Calculated properties

compound & space group & observed & functional & formation energy [eV per atom] \\
\hline
Rb2AgGaF6 & Fm-3m & - & r2SCAN & -2.69 \\
Sr$_{2}$CmTaO$_{6}$ & #14 & - & r2SCAN & -3.35 \\
PtICl & #166 & - & r²SCAN+rVV10 & -0.34 \\
La$_{2}$Cu$_{9}$Al$_{8}$ & #166 & - & PBE & -0.35 \\
Ba$_{3}$MnO$_{4}$ & #4 & - & r²SCAN+rVV10 & -2.56 \\
K$_{2}$WO$_{4}$ & #227 & K2WO4 (C2/m): formation enthalpy = -1581 kJ/mol & r2SCAN & -2.35 \\
Na6MgSeS3 & Cmc21 & - & r2SCAN & -1.35 \\
ScOs$_{2}$ & #227 & - & r2SCAN & -0.35 \\
LuWB$_{4}$ & #65 & - & PBE & -0.58 \\
BeH2P2O5 & I213 & - & r²SCAN+rVV10 & -1.90 \\
Li$_{3}$Co$_{2}$RuO$_{6}$ & #12 & - & r²SCAN+U & -1.66 \\
LiLa$_{2}$TaO$_{6}$ & #12 & - & r2SCAN & -3.38 \\
KIF & #139 & - & r²SCAN+rVV10 & -1.91 \\
Cs$_{3}$ZrAs$_{2}$ & #72 & - & r²SCAN+rVV10 & -0.72 \\
KSnAs & #186 & - & rev-vdW-DF2 & -0.44 \\
H$_{2}$SiO & #148 & - & r²SCAN+D4 & -1.06 \\